Simulation summary

We ran PBE+D3(BJ) on an isolated sheet of nickel thiogallate (NiGa2S4) (space group P-3m1) (number of layers: 2) (remark: not the ground state) and found that its largest on-site spin moment is 1.276 μB.
When Cd substituting for Al (site 2 of 2) in GaAl3As4 (space group P-3m1) (1 in 12) is calculated with SevenNet-0 (machine-learned potential), the substitution energy E_sub is 0.61 eV.